A Zn atom (bonded to 4 O; 2.87 Å from the defect) at an O vacancy holding two H (charge +2; as one H on metal and a hydroxyl; the missing O was bonded to 1 In and 3 Zn; nearest metals Zn at 1.9 Å, In at 1.9 Å, Zn at 2.0 Å, Zn at 3.1 Å and Zn at 3.2 Å) in InGaZnO₄ in a low-density amorphous state at 4.75 g/cm³ was studied in HSE06 on r²SCAN geometries (remark: such values missed their lab check; a learned potential made the glass), where its C_Q(⁶⁷Zn) equals -7.2 MHz.
A Ge atom (bonded to 2 Cl, and to O of the surface) of intact adsorbed GeCl2 on α-cristobalite SiO2(101) with 4.9 single silanols per nm² (coverage 0.61 per nm²) was studied in PBEsol ΔSCF on r²SCAN+rVV10 geometries (remark: not checked against measurements; a 3p hole stands in for the 3d one), where its Ge 3d5/2 XPS peak shift in binding energy, referenced to Ge with 2 bonded Cl neighbours in GeCl₂ vapour equals -1.19 eV.